{"compound": "tetragonal W-Cr compound W4Cr3", "space_group": "I4/mmm", "method": "r2SCAN", "density of states at the Fermi level with spin-orbit coupling [per eV per atom]": 0.30, "cohesive energy per atom with spin-orbit coupling (SOC) [eV atom⁻¹]": 5.66}
{"compound": "orthorhombic V-W-Sn compound V12WSn3", "space_group": "Pmmm", "method": "r2SCAN", "density of states at the Fermi level with spin-orbit coupling [per eV per atom]": 1.04}
{"compound": "cubic Hf6Zr2N (hafnium zirconium nitride)", "space_group": "Fm-3m", "method": "r2SCAN", "density of states at the Fermi level with spin-orbit coupling [per eV per atom]": 0.98, "cohesive energy per atom with spin-orbit coupling (SOC) [eV atom⁻¹]": 6.18}
{"compound": "cubic V6AuGe (vanadium gold germanide)", "space_group": "Pm-3", "method": "r2SCAN", "density of states at the Fermi level with spin-orbit coupling [per eV per atom]": 1.11}
{"compound": "YIrIn4", "space_group": "Cmcm", "method": "r2SCAN", "density of states at the Fermi level with spin-orbit coupling [per eV per atom]": 0.34}
{"compound": "orthorhombic Ti-Mo-Ir compound Ti5MoIr6", "space_group": "Immm", "method": "r2SCAN", "density of states at the Fermi level with spin-orbit coupling [per eV per atom]": 0.42}
{"compound": "tetragonal Pt-Cu-Sn compound Pt2CuSn", "space_group": "P4/mmm", "method": "r2SCAN", "density of states at the Fermi level with spin-orbit coupling [per eV per atom]": 0.30}
{"compound": "tetragonal Ta-Ni-Cu compound TaNi2Cu", "space_group": "I4/mmm", "method": "r2SCAN", "density of states at the Fermi level with spin-orbit coupling [per eV per atom]": 0.56, "cohesive energy per atom with spin-orbit coupling (SOC) [eV atom⁻¹]": 5.33}
{"compound": "tetragonal TiMnCo2Ir2Al2", "space_group": "P-4m2", "method": "r2SCAN", "density of states at the Fermi level with spin-orbit coupling [per eV per atom]": 0.17, "cohesive energy per atom with spin-orbit coupling (SOC) [eV atom⁻¹]": 5.40}
{"compound": "tetragonal V-Pt-Ga compound V2PtGa", "space_group": "P4/mmm", "method": "r2SCAN", "density of states at the Fermi level with spin-orbit coupling [per eV per atom]": 0.73}
{"compound": "monoclinic Au-In-Sn compound AuIn8Sn2", "space_group": "C2/m", "method": "r2SCAN", "density of states at the Fermi level with spin-orbit coupling [per eV per atom]": 0.42}
{"compound": "orthorhombic Ti-Ir-Al compound Ti2Ir3Al", "space_group": "Cmmm", "method": "r2SCAN", "density of states at the Fermi level with spin-orbit coupling [per eV per atom]": 0.82, "cohesive energy per atom with spin-orbit coupling (SOC) [eV atom⁻¹]": 6.27}
{"compound": "monoclinic La4As2TeSe", "space_group": "P2/m", "method": "r2SCAN+rVV10", "density of states at the Fermi level with spin-orbit coupling [per eV per atom]": 0.41}
{"compound": "orthorhombic Hf4AuC2 (hafnium gold carbide)", "space_group": "Cmcm", "method": "r2SCAN", "density of states at the Fermi level with spin-orbit coupling [per eV per atom]": 0.38}
{"compound": "K2ThNpTe4", "space_group": "P2/m", "method": "r2SCAN+rVV10", "density of states at the Fermi level with spin-orbit coupling [per eV per atom]": 0.53}
{"compound": "orthorhombic Sc2ZrNiAu2Al3", "space_group": "Amm2", "method": "r2SCAN", "density of states at the Fermi level with spin-orbit coupling [per eV per atom]": 0.57}